LDA gives a (0001) film of Fe2Co3 (approximately 10 Å thick, {111} in cubic notation, with ruthenium replacing the outermost iron) a calculated band gap of 0.00 eV.
r²SCAN+rVV10 predicts that Ti2Pd9Al (P4/mmm) has a density of states within about 0.4 eV of the Fermi level of 0.447 states/eV per atom.
PET-OMat-S (machine-learned potential) gives the (11-20) surface plane of Ti2GaN (R3m) (8.9 Å thin film) a surface energy of 2.03 J/m².
HSE gives the (1 0 0) surface plane of Pb2SeTe (P4/nmm) (8.9 Å thin film) a surface energy of 0.20 J/m².
PET-OMat-S (machine-learned potential) predicts that the point defect Mg_Mn in MnAu4Al2 (I4/mmm) (1-in-4 replacement) has a substitution energy of -0.85 eV.
HSE06+D3(BJ) gives a sheet of NbSn2S4Se2 (C2/m) (3 monolayers) (remark: doubtful) a work function of 5.65 eV.
r²SCAN+SOC predicts that the neutral point defect Va_Zr (site 1 of 5) in HfZr5NbN7 (R3m) (periodic cell with 42 atoms) has a density of states within about 0.4 eV of the Fermi level of 0.303 states/eV per atom.
PET-OMat-S (machine-learned potential) predicts that the (10-11) surface of GeSb2Te4 (R-3m) (7.3 Å film) has a surface energy of 0.16 J/m².
GGA-PBEsol predicts that Hg substituting for Zn in ScZr2Rh4Zn (R-3m) (1 in 4) has a density of states within about 0.4 eV of the Fermi level of 0.577 states/eV per atom.
r²SCAN+rVV10 gives the neutral point defect Va_P (site 4 of 5) in In3Al3P5As (P1) (vs. pure elements, 24 atoms/cell) a formation energy of 3.48 eV.
optB86b-vdW gives the (100) surface of RhAgTe4 (P2/m) (20.5 Å film) a work function of 5.13 eV.
LDA predicts that a neutral S vacancy (2-fold site) in In5As3S3 (Pm) (33-atom cell, from the pure elements) (remark: doubtful: it includes the strain energy of another functional's geometry) has a formation energy of 1.34 eV.
vdW-DF-C09 predicts that a neutral H interstitial in SrCr2As2 (I4/mmm) (25-atom cell, from the pure elements) (remark: not the ground state; doubtful: it includes the strain energy of another functional's geometry) has a formation energy of -0.14 eV.
r²SCAN predicts that the neutral point defect Va_P (site 2 of 2) in ZrP (R3m) (28-site supercell, μ_P at the P-rich limit) has a formation energy of 3.91 eV.
MEAM (force field) predicts that Cr2Co (I4/mmm) (remark: doubtful: it relaxed to a cell whose proportions differ from the given one's by over 8%; without LO-TO splitting) has a highest zone-center phonon of 183 cm⁻¹.
HSE predicts that the (0 1 0) surface plane of PtCu2Al (C2/m) (5.5 Å thin film) has a calculated band gap of 0.00 eV.
r²SCAN gives GeSi3 (Pm) a lattice constant a of 6.705 Å, a lattice constant b of 3.871 Å and a lattice constant c of 12.79 Å.
PBEsol+DMFT predicts that BaSrTiRuO6 (F-43m) has a largest lasting moment of a d shell in the paramagnet of 1.567 μB and a largest instantaneous moment of a d shell of 1.998 μB.
rev-vdW-DF2 gives the point defect Se_Te in CdI2-type TiTe2 (1-in-18 replacement) a density of states within about 0.4 eV of the Fermi level of 0.534 states/eV per atom.
GGA-PBEsol gives the point defect Fe_Co in CoPt6In (Pmmm) (1-in-4 replacement) a lattice constant a of 3.914 Å, a lattice constant b of 3.916 Å, a lattice constant c of 7.857 Å, a mean distance from the doped site to its 12 nearest neighbours of 2.728 Å and a change in volume per atom of 0.183 %.
HSE06+D3(BJ) predicts that the point defect As_S (site 3 of 3) in TiPtS3Te (P3m1) (with 8.33% arsenic) has a density of states within about 0.4 eV of the Fermi level of 0.321 states/eV per atom.
PET-MAD-S 1.6 (machine-learned potential) predicts that Zn substituting for Al in Ga3AlPAs3 (Pmm2) (1 in 4) has a substitution energy of 0.79 eV.
r²SCAN predicts that BaSr3Zn2 (P4mm) has a formation energy of -0.14 eV per atom.
LDA gives the neutral point defect Va_W (next to 3 Se and 3 Te) in W2SSe2Te (P3m1) (periodic cell with 24 atoms) a calculated gap between filled and empty levels of 0.000 eV.
PBEsol+D3(BJ) predicts that the neutral point defect Va_Al (next to 1 As and 3 Sb) in In3Al3As2Sb4 (Cm) (vs. pure elements, 36 atoms/cell) (remark: doubtful: it includes the strain energy of another functional's geometry) has a formation energy of 1.60 eV.
r²SCAN+SOC gives the (11-20) surface plane of Ta2W3Mo4 (P-3m1) (8.9 Å thin film) (remark: doubtful: it includes the strain energy of another functional's geometry) a surface energy of 3.21 J/m².
r²SCAN predicts that the (001) surface of Ba2Ag2S2Se (C2/m) (17.8 Å film) has a calculated smallest direct gap of 1.494 eV.
r²SCAN gives the point defect Zn_Mg in Mg2Rh5CoB2 (P4/mbm) (1-in-8 replacement) a density of states within about 0.4 eV of the Fermi level of 0.407 states/eV per atom, a spin polarisation near the Fermi level of -23.07 %, a net spin moment of the cell of 12.52 μB and a largest spin moment on one atom of 2.325 μB.
PET-OMat-S+D3(BJ) (machine-learned potential) predicts that a sheet of ScAlCl6 (R3) (2 monolayers) has a cleavage energy of 0.19 J/m².
GW (G₀W₀@PBE) predicts that Zn4STeSe2 (Pm) has a median energy of the optical transitions of 6.264 eV.
r²SCAN gives LaNi2In (P63/mmc) a calculated band gap of 0.00 eV.
r²SCAN gives the (0 1 0) surface plane of TaWMo2 (Imm2) (9.0 Å thin film) a mean distance to the nearest neighbour of 2.687 Å, a distance between the film's outermost nuclei of 6.729 Å and a shortest distance between two atoms of 2.646 Å.